First-principles data

Crystal  Space group  Method  Remark  Highest Γ-point phonon frequency [cm⁻¹]
cubic Cs$_3$TaS$_4$  I-43m, cubic  HSE06  without LO-TO splitting  432
Pb2MgSnTe4  P2/m  PET-OMAD-S (machine-learned potential)  without LO-TO splitting  166